DFT-PBEsol run on FeMoB2 (Pmc21) finished: mean density of states in a window of roughly ±0.2 eV centred on E_F = 0.631 states/eV per atom, spin polarization near the Fermi level = -39.27 %, largest local magnetic moment (spin contribution) = 1.384 μ_B
GFN1-xTB (tight binding) run on ordered Si1.5Ge0.5C (P3m1) finished: volume = 15.3 Å3/atom
PBE+D3(BJ) run on Sn4VS9Se (P3m1), (0001)-plane biaxial strain: +1.2% finished: mean density of states in a window of roughly ±0.4 eV centred on E_F = 0.203 states/eV per atom, spin polarization near the Fermi level = 77.12 %, largest local magnetic moment (spin contribution) = 1.302 μ_B, E_strain = 2.672 meV per atom, average in-plane stress (tensile positive) = 1.561 GPa
PBE+D3(BJ) run on ordered W0.5Mo0.5Se2 (P-6m2), (0001)-plane biaxial strain: +1.5% finished: ε_zz (z normal to the (0001) plane) = -0.580 %
revTPSS run on K2TaNbO6 (P4mm) finished: formation energy from the elements = -2.57 eV/atom
PET-OMat-S (machine-learned potential) run on TiSnBa2O6 (P4/mmm), +3% strain along the [100] axis, no transverse cell relaxation finished: E_strain = 9.073 meV per atom, uniaxial stress (tension positive) = 6.626 GPa
DFT-r2SCAN run on PbCr3Sn4O12 (Im-3) finished: magnetic moment per atom = 0.20 μB per atom
optB88-vdW run on L12 yttrium trialuminide finished: C44 = 54.85 GPa, ν (Hill average) = 0.193, v_L (polycrystal) = 6.327 km s⁻¹, S-wave velocity of the polycrystalline material = 3.904 km s⁻¹, elastic-constant Debye temperature T_D = 477.0 K
DFT (LDA) run on Mn2AgAl (P4/mmm), spins alternating (001) planes finished: mean density of states in a window of roughly ±0.4 eV centred on E_F = 0.810 states/eV per atom, largest local magnetic moment (spin contribution) = 2.505 μ_B, total energy relative to the ferromagnetically initialized calculation = -4.15 meV per Mn atom
DFT-PBEsol run on GeSi2N4 (Pm), -1.5% [010] uniaxial strain finished: cell length a = 7.764 Å, b lattice parameter = 2.922 Å, lattice parameter c = 7.790 Å, crystallographic density D_x = 3.998 g/cm^3, mean distance to the closest neighbouring atom = 1.745 Å, d_min(Si–first shell) = 1.722 Å
DFT-PBEsol run on Ga5P2AsSb2 (Cm), -3% [001] uniaxial strain (remark: doubtful: the gap is so narrow that the bands may be inverted) finished: electron band mass = 0.16 m0
DFT-PBEsol run on ordered Hf0.75Zr0.25O2 (I-42m), (100)-plane biaxial strain: +3%, cell clamped out of plane finished: E_strain = 24.80 meV per atom, average in-plane stress (tensile positive) = 10.39 GPa